Crystal  System  Method  Remark  Molybdenum 3d5/2 electron binding energy below the Fermi level after calibration against a single experimental peak [eV]  Mo 3d5/2 binding energy shift relative to the substrate peak [eV]  Initial-state contribution to the substrate-referenced molybdenum 3d5/2 binding-energy shift [eV]  Mo 3d5/2 final-state shift vs. the substrate line [eV]
pristine molybdenum (110) substrate  surface Mo atom (bonded to 10 Mo, and to C of the adsorbate; level with the adsorbate-free surface's top heavy atom; one of 3 alike) beside the adsorbed product of the step NMe2* → NMe* + CH3* (earlier: NMe2 is adsorbed alone), 0.89 nm⁻² coverage  r²SCAN ΔSCF on r²SCAN+rVV10 geometries  its lab check passed, but had no case like this; the product may have lower forms  227.75  -0.14  -0.02  -0.12